Compound & Case & Method & Remark & Result \\
\hline
amorphous In-Ga-Zn oxide (In:Ga:Zn = 10:1:1) & In atom (bonded to 6 O; 2.97 Å from the defect) at an O vacancy holding two H (charge 0; as two H on metals; the missing O was bonded to 4 In; nearest metals In at 2.1 Å, In at 2.2 Å, In at 2.3 Å, In at 2.3 Å and In at 3.4 Å) & DFT-r2SCAN & such values missed their lab check, which had only other elements; a learned potential made the glass & QCC C_Q for In-115 -179 MHz; ηQ 0.62 \\
amorphous In-Ga-Zn-O (In:Ga:Zn = 5:1:3) & In atom (bonded to 6 O; 3.72 Å from the defect) at an O vacancy holding two H (charge +2; as one H on metal and a hydroxyl; the missing O was bonded to 3 In and 1 Ga; nearest metals Ga at 1.8 Å, In at 2.3 Å, In at 2.3 Å, In at 2.3 Å and In at 3.5 Å) & LAK on r2SCAN geometries & such values missed their lab check, which had only other elements; a learned potential made the glass & QCC C_Q for In-115 -200 MHz \\
InGaZnO4 in the amorphous phase & In atom (bonded to 6 O; 3.53 Å from the defect) at an O vacancy holding one H (charge -1; as H on metal; the missing O was bonded to 3 In and 1 Ga; nearest metals In at 1.6 Å, In at 1.8 Å, In at 2.2 Å, Zn at 3.5 Å and Ga at 3.6 Å) & DFT-r2SCAN & such values missed their lab check, which had only other elements; a learned potential made the glass; metals trap two of the electrons, and in HSE06 such forms are almost never as stable as charge +1 & QCC C_Q for In-115 269 MHz; ηQ 0.73 \\
amorphous In-Ga-Zn-O (In:Ga:Zn = 3:1:2) & In atom (bonded to 6 O at 2.07 to 2.40 Å), non-defective cell, melt-quench realization 6 & HSE06 on r2SCAN geometries & such values missed their lab check, which had only other elements; a learned potential made the glass & QCC C_Q for In-115 308 MHz \\
In2O3 in the amorphous phase & In atom (bonded to 6 O; to 5 O without the defect; 2.95 Å from the defect) at interstitial H (charge -1; as a hydroxyl; nearest metals In at 2.7 Å, In at 2.9 Å, In at 2.9 Å, In at 3.0 Å and In at 3.2 Å) & DFT-r2SCAN & such values missed their lab check, which had only other elements; a learned potential made the glass; the structure isn't a minimum in HSE06; it may ionize in a larger cell; metals trap two of the electrons, and in HSE06 such forms are almost never as stable as charge +1; includes a lasting rearrangement of the glass & QCC C_Q for In-115 -126 MHz; ηQ 0.49 \\
amorphous In-Ga-Zn-O (In:Ga:Zn = 4:2:3) & In atom (bonded to 6 O at 2.10 to 2.39 Å), non-defective cell, melt-quench realization 1 & HSE06 on r2SCAN geometries & such values missed their lab check, which had only other elements; a learned potential made the glass & QCC C_Q for In-115 -238 MHz \\
amorphous indium zinc oxide with an atomic In:Zn ratio of 1:1 & In atom (bonded to 5 O and 1 H; to 5 O without the defect; 2.08 Å from the defect) at an O vacancy holding one H (charge +1; as H on metal; the missing O was bonded to 4 In; nearest metals In at 2.1 Å, In at 2.2 Å, In at 2.2 Å, In at 2.4 Å and Zn at 3.5 Å) & HSE06 on r2SCAN geometries & such values missed their lab check, which had only other elements; a learned potential made the glass & QCC C_Q for In-115 -291 MHz \\
amorphous indium zinc oxide with an atomic In:Zn ratio of 2:1 & In atom (bonded to 5 O; 3.58 Å from the defect) at an O vacancy holding one H (charge -1; as H on metal; the missing O was bonded to 3 In; nearest metals In at 1.5 Å, In at 2.1 Å, In at 2.4 Å, Zn at 2.4 Å and In at 3.6 Å) & DFT-r2SCAN & such values missed their lab check, which had only other elements; a learned potential made the glass; it may ionize in a larger cell; metals trap two of the electrons, and in HSE06 such forms are almost never as stable as charge +1; includes a lasting rearrangement of the glass & QCC C_Q for In-115 318 MHz; ηQ 0.77 \\
amorphous In-Ga-Zn-O (In:Ga:Zn = 3:1:1) & In atom (with a share of the trapped electrons; neighbours O at 2.19, 2.19, 2.20 and 2.37 Å; nearest metal In at 2.85 Å; 2.05 Å from the defect) at an O vacancy (charge 0; the missing O was bonded to 4 In; nearest metals In at 1.9 Å, In at 2.0 Å, In at 2.6 Å, In at 2.6 Å and In at 3.6 Å) & DFT-r2SCAN & such values missed their lab check, which had only other elements; a learned potential made the glass & QCC C_Q for In-115 -267 MHz; ηQ 0.59 \\
amorphous indium gallium oxide with an atomic In:Ga ratio of 3:1 & In atom (bonded to 5 O; 2.58 Å from the defect) at interstitial H (charge +1; as a hydroxyl; nearest metals Ga at 2.4 Å, In at 2.5 Å, Ga at 2.5 Å, In at 2.6 Å and In at 3.3 Å) & DFT-r2SCAN & such values missed their lab check, which had only other elements; a learned potential made the glass & QCC C_Q for In-115 -49 MHz; ηQ 0.87 \\
amorphous In-Ga-Zn-O (In:Ga:Zn = 1:2:1) & In atom (neighbours O at 2.04, 2.13, 2.25 and 2.40 Å; H at 1.78 Å; nearest metal Ga at 3.05 Å; 1.78 Å from the defect) at interstitial H (charge -1; as H on metal; nearest metals In at 1.8 Å, In at 2.6 Å, In at 3.2 Å, In at 3.4 Å and Ga at 3.4 Å) & LAK on r2SCAN geometries & such values missed their lab check, which had only other elements; a learned potential made the glass; usually not the lowest form at this charge & QCC C_Q for In-115 -318 MHz; ηQ 0.48 \\
amorphous indium zinc oxide with an atomic In:Zn ratio of 1:2 & In atom (bonded to 5 O; 3.84 Å from the defect) at an O vacancy (charge 0; the missing O was bonded to 2 In and 3 Zn; nearest metals Zn at 2.0 Å, In at 2.0 Å, Zn at 2.1 Å, In at 2.2 Å and Zn at 2.5 Å) & DFT-r2SCAN & such values missed their lab check, which had only other elements; a learned potential made the glass; it may ionize in a larger cell & QCC C_Q for In-115 -144 MHz; ηQ 0.85 \\
amorphous In-Ga-Zn-O (In:Ga:Zn = 2:1:1) & In atom (bonded to 6 O; 2.66 Å from the defect) at interstitial H (charge +1; as a hydroxyl; nearest metals Zn at 2.4 Å, Ga at 2.5 Å, In at 2.6 Å, In at 2.7 Å and In at 2.7 Å) & HSE06 on r2SCAN geometries & such values missed their lab check, which had only other elements; a learned potential made the glass & QCC C_Q for In-115 213 MHz \\
amorphous indium gallium oxide with an atomic In:Ga ratio of 1:1 & In atom (bonded to 4 O and 1 H; to 5 O without the defect; 1.97 Å from the defect) at an O vacancy holding one H (charge -1; as H on metal; the missing O was bonded to 3 In; nearest metals In at 1.6 Å, In at 2.1 Å, Ga at 3.1 Å, In at 3.5 Å and In at 3.6 Å) & LAK on r2SCAN geometries & such values missed their lab check, which had only other elements; a learned potential made the glass; it may ionize in a larger cell; metals trap two of the electrons, and in HSE06 such forms are almost never as stable as charge +1 & QCC C_Q for In-115 280 MHz \\
amorphous In-Ga-Zn oxide (In:Ga:Zn = 2:1:2) & In atom (bonded to 6 O; 3.54 Å from the defect) at an O vacancy holding two H (charge 0; as two H on metals; the missing O was bonded to 2 In, 1 Ga and 1 Zn; nearest metals Zn at 1.9 Å, In at 2.2 Å, Ga at 2.3 Å, In at 2.6 Å and Zn at 3.1 Å) & HSE06 on r2SCAN geometries & such values missed their lab check, which had only other elements; a learned potential made the glass; includes a lasting rearrangement of the glass & QCC C_Q for In-115 118 MHz \\
amorphous indium gallium oxide with an atomic In:Ga ratio of 1:2 & In atom (with a share of the trapped electrons; neighbours O at 2.02, 2.12 and 2.19 Å; nearest metal Ga at 2.54 Å; 2.08 Å from the defect) at an O vacancy (charge 0; the missing O was bonded to 1 In and 2 Ga; nearest metals Ga at 1.4 Å, Ga at 2.0 Å, In at 2.1 Å, Ga at 3.4 Å and Ga at 3.4 Å) & LAK on r2SCAN geometries & such values missed their lab check, which had only other elements; a learned potential made the glass & QCC C_Q for In-115 -475 MHz; ηQ 0.15 \\